Calculated properties

- a-InGaZnO (In:Ga:Zn = 4:1:1), Ga atom (bonded to 4 O; 3.84 Å from the defect) at an O vacancy holding one H (charge +1; as H on metal; the missing O was bonded to 3 In and 1 Zn; nearest metals In at 2.0 Å, In at 2.2 Å, Zn at 2.3 Å, In at 2.4 Å and Zn at 3.2 Å): LAK on r2SCAN geometries (remark: such values missed their lab check; a learned potential made the glass) gallium-71 quadrupolar coupling C_Q -24.0 MHz
- CH2C(C)CH2* → CH2CC* + CH2* on Al-terminated RuAl(100): harmonic transition-state theory on r2SCAN+rVV10//rev-vdW-DF2 (remark: the same calculation in rev-vdW-DF2 missed its lab check on barriers) log10(kf/s⁻¹) at 200 °C -10.4, log10(kf/s⁻¹) at 300 °C -6.2, log10(kf/s⁻¹) at 400 °C -3.2, log10 kb (s⁻¹ per site, unit coverages) at 300 °C 4.5
- the asymmetric 52.2° grain boundary (3 -4 0)/(2 -11 10) (Σ75) in bcc W: r2SCAN interfacial excess volume per unit area 0.27 Å, minimum W–W separation 2.43 Å
- gaseous AsH2(OEt), name: ethoxyarsine: ωB97M-V//ωB97X-D3(BJ) (remark: not checked against measurements) vertical ionization energy 10.14 eV, IP_ad 9.05 eV
- methylated a-SiO2 (SiOCH model) with 2.8 Si-CH3 and 1.4 OH per nm², reaction O-[C4H12NSi]* + Ru(EtCp)(dmpd) → O-Ru(EtCp)* + [C4H12NSi]dmpd (Ru(EtCp)(dmpd) = (2,4-dimethylpentadienyl)(ethylcyclopentadienyl)ruthenium) at a full inhibitor layer of bis(dimethylamino)dimethylsilane (bound by SiMe2(NMe2)2 + H* → SiC4H12N* + C2H7N; 0.7 per nm²), in-plane cell area 1.45 nm², pressure of the gas 10 Pa: transition-state theory on optB88-vdW//r2SCAN+rVV10 (remark: not checked against measurements; a higher saddle may lie on the way; one patch of a glass that a learned potential made; the slab may have a lower form; with estimated vibrations) base-10 logarithm of the per-site net rate in s⁻¹ at 150 °C, assuming no competing reactions -28.8, base-10 logarithm of the per-site net rate in s⁻¹ at 250 °C, assuming no competing reactions -23.6, base-10 logarithm of the per-site net rate in s⁻¹ at 350 °C, assuming no competing reactions -20.0
- dissociation of CCHCHC* into CHCHC* and C* on Si-terminated C49 TiSi2(021) (lattice parameters a < c < b): rev-vdW-DF2 (remark: not checked against measurements) reaction energy at infinite separation of the adsorbed species -0.46 eV
- aqueous oxidation of the Si-Si bond of Si(SiH3)(NH2)(OH)-SiH3 (a cluster model of silicon with nitrogen) by H2O2, multistep oxidation in 1 M etchant with 3 extra explicit solvent waters: r2SCAN-D4/SMD//B3LYP-D4 (remark: this method missed its lab check) effective activation Gibbs energy at 25 °C (maximum rise above the lowest preceding minimum, reactants included) 38.6 kJ mol⁻¹, per-bond log10 TST rate (rate in s⁻¹) for 1 M etchant at T = 25 °C 6.0
- fragmentation of gaseous RhF(CO)2⁺ to Rh(CO)2⁺ and a neutral F atom: ωB97M-V//ωB97X-D3(BJ) (remark: not checked against measurements; a ground state's spin is unsure) energy change on dissociation at 0 K 2.78 eV
- (2×1)-reconstructed Si(100) carrying one F on every dimer atom, etch step (*Ge)2(*SiF)SiF + HF(g) → (*Ge)2SiF2 + *SiHF (HF breaking the Si-Si dimer bond; Ge in place of two of the site's Si neighbours), 1.18 nm² surface cell: HSE06-D3(BJ)//r2SCAN+rVV10 (remark: not checked against measurements) initial-state adsorption energy E_ads (negative values indicate binding) -0.22 eV, reaction energy with the separated reactants as the zero of energy -1.42 eV
- gaseous IrO(OH)2, name: dihydroxooxoiridium: ωB97X-D3(BJ) zero-point energy EZP 0.858 eV, lowest vibrational frequency in the harmonic approximation 198 cm-1, maximum harmonic vibrational wavenumber 3788 cm-1
- a-InGaZnO (In:Ga:Zn = 1:1:2), O atom (bonded to 1 In, 2 Ga and 1 Zn; to 1 In and 2 Ga without the defect; 3.32 Å from the defect) at an O vacancy (charge 0; the missing O was bonded to 1 In, 1 Ga and 2 Zn; nearest metals In at 1.5 Å, Zn at 2.2 Å, Zn at 2.3 Å, Ga at 2.7 Å and Zn at 3.5 Å): r2SCAN (remark: not checked against measurements; a learned potential made the glass; with the core hole its sign may differ) O 1s binding energy shift in the initial-state approximation, relative to the O mean in the pristine film 0.87 eV, initial-state O 1s core-level binding energy shift relative to the same atom in the defect-free structure 0.10 eV
- isolated system of one neutral cadmium atom and one neutral platinum atom, lowest-energy electronic solution found, vs. two non-interacting atoms: scalar-relativistic LDA (remark: not checked against measurements) interaction energy at a separation of 0.9 Å 459.1 eV, interaction energy at a separation of 1 Å 289.2 eV
- gaseous tetraethoxotitanium (Ti(OEt)4), Ti atom (bonded to 4 O), free molecule: HSE06 ΔSCF on r2SCAN+rVV10 geometries (remark: less sure for a transition metal in a compound) Ti 2p3/2 core-level shift with respect to Ti bound to 4 Cl atoms in gaseous TiCl4 -2.32 eV
- the gas-phase dissociative ionization e⁻ + BMe(NEtMe) → BMe + NEtMe⁺ (rearranged) + 2 e⁻: B2GP-PLYP-D3(BJ)//ωB97X-D3(BJ) (remark: not checked against measurements) thermodynamic threshold energy at 0 K 9.36 eV
- zincblende aluminum arsenide (F-43m, No. 216), Hf_{Al}, defects of charge +1 at 1×10²⁰ cm⁻³, 300 K, single-mode relaxation time approximation, no scattering by free electrons or holes: HSE06 (partly with r2SCAN force constants) + T-matrix and Boltzmann transport (remark: the same calculation in r2SCAN missed its lab check on dopants that give free carriers; the defect's scattering is probably a little low) phonon frequency at 50% cumulative lattice thermal conductivity 2.6 THz, phonon mean free path at 50% cumulative thermal conductivity 83 nm
- 6-atom Ir cluster on the bare TiC(100) surface, most stable structure located, not reacted with the substrate: PBEsol (remark: the same calculation in r2SCAN+rVV10 missed its lab check; a larger cell may hold a lower, longer shape) binding energy per atom relative to isolated adatoms (positive = bound) 1.22 eV, ΔE per atom relative to bulk metal 1.21 eV, per-atom atomization energy of the supported cluster, to free atoms and the bare surface 7.17 eV, dissociation energy into adsorbed 4-atom and 2-atom clusters 2.52 eV, dissociation energy into adsorbed 3-atom and 3-atom clusters 2.30 eV
- ZrRhP (Pnma, No. 62), r2SCAN cell and atomic positions, with c > a > b: PBEsol + Boltzmann transport with a constant mean free path (remark: not checked against measurements) orbital contribution to the transverse MR ratio (3-axis avg., B·λ = 100 T·nm) 5.8 %, orbital contribution to the transverse MR ratio (3-axis avg., B·λ = 1000 T·nm) 240 %, orbital LMR at B × MFP = 100 T nm (mean of three axes) 1.1 %, orbital LMR at B × MFP = 1000 T nm (mean of three axes) 16 %
- *CH3NH2 → *CH2NH2 + *H on the Ni/Si-terminated NiSi(111) facet: RPBE//rev-vdW-DF2 (remark: not checked against measurements) reaction energy at infinite separation of the adsorbed species -0.11 eV
- β-silicon nitride, Si_{i}, N↑ − N↓ equivalent to 0 μB at q = 0 and 1 μB at q = -1: HISS (remark: the spin is unsure; a lower electronic state was found; one vibration describes it poorly; such values missed their lab check) Huang–Rhys factor for lattice relaxation after the charge-state change -1 → 0, evaluated in charge state 0 33, accepting-mode phonon energy ħΩ for charge state 0, along the 0/-1 configuration coordinate 36 meV, Huang–Rhys factor for lattice relaxation after the charge-state change 0 → -1, evaluated in charge state -1 48, accepting-mode phonon energy ħΩ for charge state -1, along the 0/-1 configuration coordinate 31 meV, emission linewidth at 0 K for hole capture by the -1 charge state 0.43 eV
- Pt(MeCp)Me3 adsorbed on bare TiN(100), associative (non-dissociative) adsorption at 0.86 nm⁻²: r2SCAN+rVV10 (remark: partly dissociated, with a bond stretched by over 18%) Bader net charge on the adsorbed molecule or its fragments -1.24 e, ΔΦ 0.65 eV
- bare Pt(111), reaction hexyne → C6H9* + H* (by C-H scission; hexyne = 3-hexyne), 1.07 nm² cell: RPBE//r2SCAN+rVV10 (remark: not checked against measurements; its electronic state is in doubt) adsorbed-product state energy with respect to the isolated reactants (with annealing of the surface) -0.99 eV
- splitting of chemisorbed SiH2Br2 into adsorbed SiH2Br and a bromine adatom on Si-terminated NbSi2(10-12): harmonic transition-state theory on rev-vdW-DF2 (remark: this method missed its lab check on barriers; it probably has a faster way to split) log10(kf/s⁻¹) at 200 °C 11.1, log10(kf/s⁻¹) at 300 °C 11.4, log10(kf/s⁻¹) at 400 °C 11.6, log10 kb (s⁻¹ per site, unit coverages) at 300 °C 4.3, log10 γ at 300 °C, γ = reaction probability per gas-surface collision 0.0
- slab model of the monoclinic HfO2 (011) surface (P21/c, free-standing, 8 cation layers), adsorbate-free (1 × 2) surface unit cell: r2SCAN+rVV10 (remark: not checked against measurements) separation of cation layers 1 and 2 (layer 1 outermost, mean of the two faces) 1.253 Å, separation of cation layers 2 and 3 (layer 1 outermost, mean of the two faces) 2.273 Å, separation of cation layers 3 and 4 (layer 1 outermost, mean of the two faces) 1.472 Å, separation of cation layers 4 and 5 (layer 1 outermost, mean of the two faces) 2.177 Å
- reaction Ir(MeCp)(chd)* → Ir(chd)* + (MeCp)* on Ir(111) precovered with 5.0 O per nm², 1.61 nm² cell, chd: 1,3-cyclohexadiene: rev-vdW-DF2 (remark: the barrier may be too high, as the path starts above the reactants' lowest state; DFT didn't follow the whole path) breaking Ir-C bond distance at the TS 2.17 Å, TS imaginary mode frequency with a frozen slab (absolute value) 101 cm-1, Bader charge on the adsorbate in the transition state (net) 0.53 e, ZPE correction to the forward barrier -0.03 eV
- orthorhombic Pca2₁ HfO2 with Ce on 12.5% of cation sites, the dopants ordered in consecutive neighbouring cation planes perpendicular to the polar phase's b axis, uniform P → −P switching, O through the cation planes via Pbcm, unstressed Hf28Ce4O64 cell: PBEsol (remark: the same calculation in r2SCAN+rVV10 missed its lab check; real films switch at far lower fields) intrinsic switching field from the maximum slope of the energy path, forward 17.2 MV/cm, intrinsic switching field from the maximum slope of the energy path, backward 17.5 MV/cm
- polar orthorhombic (Pca21) HfO2 with Te on 12.5% of the cation sites, stress-free, one quasi-random Hf28Te4O64 cell, uniform polarization reversal with the polar and spacer layers swapping roles: PBEsol (remark: not checked against measurements) ferroelectric switching barrier 89.7 meV per formula unit, ΔE(reversed − initial), same dopant site occupancy 5.7 meV per formula unit, spontaneous polarisation along c, taken as half the switched charge 45.0 μC cm⁻²
- interstitial H in amorphous In-Ga-Zn oxide (In:Ga:Zn = 3:2:1), 174-atom sample no. 2, Fermi level at the conduction band minimum, against ½H2: HSE06 (remark: a learned potential made the glass; the activation energy is too high, to judge by measurements) formation energy of the most stable site plus percolation barrier for migration, charge +1 -0.05 eV
- NiAl (Pm-3m), H migration by the interstitial mechanism, no tunneling, under 1 bar of H2, as if the solution stayed dilute and no compound formed: RPBE + harmonic transition-state theory on rescaled r2SCAN geometries and vibrations (remark: not checked against measurements) log₁₀ of the permeability Φ (atoms m⁻¹ s⁻¹) at 100 °C 1.2, log₁₀ of the permeability Φ (atoms m⁻¹ s⁻¹) at 400 °C 9.4, log₁₀ of the permeability Φ (atoms m⁻¹ s⁻¹) at 800 °C 13.2
- a-InGaZnO (In:Ga:Zn = 2:1:1), O atom (neighbours In at 2.08 Å (which has 6 O), In at 2.15 Å (4 O), In at 2.15 Å (5 O), In at 2.57 Å (5 O); 3.49 Å from the defect) at an O vacancy (charge 0; the missing O was bonded to 4 In; nearest metals In at 1.9 Å, In at 2.2 Å, In at 2.6 Å, In at 2.7 Å and Zn at 3.2 Å): r2SCAN with half a core hole (remark: such values missed their lab check; a learned potential made the glass) change in oxygen K-edge X-ray absorption onset energy from that of the same atom without the defect 0.10 eV, O K-edge XAS centroid shift vs. the same atom in the defect-free structure -0.03 eV
- a-InGaZnO (In:Ga:Zn = 3:1:2), In atom (bonded to 6 O; 2.66 Å from the defect) at interstitial H (charge +1; as a hydroxyl; nearest metals Zn at 2.3 Å, Zn at 2.3 Å, Zn at 2.5 Å, In at 2.6 Å and In at 2.7 Å): r2SCAN (remark: not checked against measurements; a learned potential made the glass; without the cell's charged background, about 0.2 eV higher per unit of positive charge; with the core hole its sign may differ) In 1s binding energy shift in the initial-state approximation, relative to the In mean in the pristine film -0.18 eV, initial-state In 1s core-level binding energy shift relative to the same atom in the defect-free structure 0.07 eV
- dissociative electron attachment to gas-phase BF yielding F⁻ and B: CCSD(T)//ωB97X-D3(BJ) (remark: not checked against measurements) thermodynamic threshold energy at 0 K 4.41 eV
- the reaction SiI4* → SiI3* + I* on Si-terminated tetragonal MoSi2(112) precovered with 7.3 Si per nm², 1.24 nm² cell: RPBE//rev-vdW-DF2 (remark: the search may have missed a lower arrangement of the layer) ETS relative to the gas-phase reactant 0.94 eV